Simulation summary

indium adatom on magnesium (0001)
functional: r2SCAN+rVV10
minimum adatom–Mg distance at the TS of the lowest-barrier hop: 3.03 Å
height above the topmost atom of the clean surface at the saddle point of the lowest-barrier hop: 2.38 Å
magnitude of the adatom's Hirshfeld spin moment at the transition state of the lowest-barrier hop: 0.00 μB